Q: What does r2SCAN+SOC give for SrLaCuSe3 (P21/m) (remark: doubtful)?
A: The harmonic average of the effective mass of holes over crystal directions is 1.038 m₀.

Task: estimate the v2-sregTM result for C40 VGe2 (P6422).
Answer: near-Fermi-level density of states (DOS, window half-width ≈ 0.4 eV) 0.515 states/eV per atom

Task: estimate the DFT (r2SCAN) result for Hf3InN (Cmcm).
Answer: near-Fermi-level density of states (DOS, window half-width ≈ 0.4 eV) 0.464 states/eV per atom

Q: What does hybrid DFT (HSE06) give for Ga3B2As5 (Imm2)?
A: The calculated widest gap in the density of states around E_F is 1.252 eV and the calculated HOMO-LUMO gap is 1.252 eV.

Task: estimate the HSE06+D3(BJ) result for a neutral aluminum-on-titanium antisite in TiAl2Cl8 (C2/c) (44-atom cell, chemical potentials of the pure elements) (remark: doubtful: it includes the strain energy of another functional's geometry).
Answer: defect formation energy 2.69 eV

Task: estimate the HSEsol result for VZn2CdGa3 (C2/m) (remark: doubtful: the cell and its end members may not have kept one structure).
Answer: energy of mixing ΔE_mix (reference states: VZn3Ga3 and VCd3Ga3, both in space group R-3m) 12.88 meV atom⁻¹

Q: What does HSE06@PBE give for a (010)-oriented film of KCNS (thickness of about 13 Å, with substitution of the outermost S by O)?
A: The calculated minimum direct energy gap is 5.327 eV.

Q: What does hybrid DFT (HSE06) give for a (100)-oriented film of HfTi2O (film thickness ~9 Å, plane indexed on the ordered lattice, Ge replacing the outermost Ti atoms)?
A: The near-Fermi-level density of states (DOS, window half-width ≈ 0.2 eV) is 0.437 states/eV per atom.

Q: What does DFT (PBEsol) give for the (010) surface of TaV5C6 (C2/m) (8.9 Å film)?
A: The vacuum work function is 4.46 eV.

Q: What does DFT (PBEsol) give for a neutral silicon-on-manganese antisite in LaMn2BSi2 (P4/mmm) (24-atom simulation cell)?
A: The near-Fermi-level density of states (DOS, window half-width ≈ 0.4 eV) is 0.586 states/eV per atom, the spin polarisation in the vicinity of the Fermi level is -9.92 %, the M_tot per cell is 2.141 μ_B and the largest local magnetic moment (spin contribution) is 0.820 μ_B.

Q: What does SOGGA give for ordered LuSe0.75S0.25 (Pm-3m)?
A: The calculated E_gap is 0.00 eV.

Q: What does hybrid DFT (HSE06) give for Li substituting for Pd in PdAl2 (Pnma) (1 in 8)?
A: The near-Fermi-level density of states (DOS, window half-width ≈ 0.4 eV) is 0.198 states/eV per atom.

Task: estimate the hybrid DFT (HSE06) result for Al substituting for Si (6-fold site) in SrAu3Si2 (P-1) (1 in 8).
Answer: ΔE_sub -0.73 eV

Task: estimate the PET-OMat-S (machine-learned potential) result for TaNi3Pd3Al (Fmm2).
Answer: polycrystalline transverse sound velocity 2.730 km/s and θ_D from elastic constants 381.1 K

Q: What does hybrid DFT (HSE06) give for Cs4KRb3Hg4Te4 (P222)?
A: The average distance between K and its 8 nearest neighbours is 3.755 Å.

Task: estimate the HSEsol result for the (001) surface of Ca2WO5 (C2) (10.7 Å film).
Answer: conduction band minimum below the vacuum level 1.35 eV